Q: What does DFT-r2SCAN give for an O atom (bonded to 2 In and 2 Zn; 2.74 Å from the defect) at an O vacancy holding two H (charge 0; as two H on metals; the missing O was bonded to 3 In and 1 Ga; nearest metals Ga at 1.7 Å, In at 2.1 Å, In at 2.3 Å, In at 2.6 Å and Zn at 3.4 Å) in InGaZnO$_4$ with an amorphous structure (remark: not checked against measurements; a learned potential made the glass; with the core hole its sign may differ)?
A: The initial-state contribution to the O 1s binding energy shift from the average over O atoms in the defect-free film is -0.41 eV and the initial-state contribution to the O 1s binding energy shift, referenced to the same atom with no defect present is 0.15 eV.